First-principles data

| Compound | Symmetry | System | Theory | Remark | Result |
|---|---|---|---|---|---|
| Rb2Sb2Al2O7 | No. 164 | Cl(O) center (5-fold site), 1 in 14 | GGA-PBEsol | - | energy of substitution 2.7 eV |
| BeSiSb2 | I-42d | Al substituting for Si, 1 in 8 | r²SCAN | - | energy of substitution -0.3 eV |
| AgTaN2 | No. 122 | - | GGA-PBEsol | - | crystal density 9.107 g/cm^3; average nearest-neighbor distance 2.035 Å; cell length a 4.978 Å; length of lattice vector c 9.325 Å; average nearest-neighbor distance around Ag (CN = 4) 2.307 Å |
| In5AlAs6 | No. 6 | Si(In) center (site 5 of 5), 1 in 10 | r²SCAN+SOC | doubtful | energy of substitution 1.5 eV |
| Y2Ru3Ni | No. 166 | - | GGA-PBEsol | - | mean density of states in a window of roughly ±0.4 eV centred on EF 0.870 states/eV per atom |
| BiAs3S6 | No. 11 | two-dimensional crystal, 2 layers | N12 | - | calculated Eg (direct) 1.005 eV |
| La2FeAlO6 | No. 87 | (100) surface plane, 10.8 Å film | HSE | not the ground state | average nearest-neighbor distance 1.990 Å; slab thickness between the outermost nuclei 10.15 Å; minimum nearest-neighbour distance 1.808 Å |
| ZnB2C8N8 | No. 164 | - | SCAN+rVV10 | - | calculated Eg (direct) 6.018 eV |
| Y3Ir2NiAl3 | P-62m | (10-10) surface, 12.0 Å film | r²SCAN | - | mean density of states in a window of roughly ±0.2 eV centred on EF 0.744 states/eV per atom |
| Sr2PdO3 | No. 71 | (001) surface plane, 12.7 Å film | r²SCAN | - | conduction band minimum below the vacuum level 2.3 eV |
| TiNb14Al | P4/mmm | neutral Nb vacancy (site 4 of 5), 32-atom cell, from the pure elements | r²SCAN+SOC | doubtful: it includes the strain energy of another functional's geometry | E_f 2.0 eV |
| Ru2CuAl3 | Cmmm | (010) surface, 18.7 Å film | vdW-DF-cx | - | work function φ 4.7 eV |
| Nb5SeO | No. 65 | - | r²SCAN+D3(BJ) | - | volume 18 Å³/atom |
| IrPt | No. 129 | (100) surface plane, 8.2 Å film | SevenNet-0 (machine-learned potential) | - | specific surface energy 2.3 J/m2 |
| Ca3W2N6 | - | (101) slab, about 8 Å thick (on the ordered crystal's own axes), with As for the outermost N | HISS | - | conduction band minimum below the vacuum level 4.2 eV |
| MgBe3Ge4P8 | No. 5 | - | r²SCAN | - | hole conductivity effective mass (directional harmonic mean) 0.313 m_e; median optical transition energy 4.858 eV; mixing energy relative to MgGeP2 and BeGeP2 in the I-42d structure 39.28 meV per atom |
| Ti3MoCu2 | P4/mmm | (101) surface, 11.8 Å film | vdW-DF3-opt1 | - | mean density of states in a window of roughly ±0.2 eV centred on EF 1.288 states/eV per atom |
| Nb7Rh | No. 166 | V(Nb)[0] center (site 2 of 3), 32-atom cell, Rh-rich | r²SCAN | - | E_f 2.4 eV |
| Sr2SnS3 | No. 15 | (001) surface plane, 7.9 Å film | HSEsol | - | conduction band minimum below the vacuum level 1.4 eV |
| La2Te5 | Cmcm | neutral Te vacancy (site 2 of 5), 28-atom cell, La-rich | rMS-RPBEl | doubtful: it includes the strain energy of another functional's geometry | E_f 1.0 eV |
| Zn4Se5O3 | No. 215 | - | r²SCAN | doubtful: the cell and its end members may not have kept one structure | mixing energy relative to ZnO2 and ZnSe2 in the Fm-3m structure 139.8 meV per atom |
| WRu2Si | - | (110) slab, about 8 Å thick (on the ordered crystal's own axes), with Co for the outermost Ru | HISS | - | calculated band gap 0.0 eV |
| Mg3V2O8 | R-3m | Nb substituting for V, 1 in 4 | GGA-PBEsol | - | energy of substitution -0.6 eV |
| Li2CrO4 | No. 148 | N(O) center (site 3 of 4), 1 in 24 | LDA | doubtful | calculated largest spacing between adjacent energy levels near the Fermi level 1.876 eV |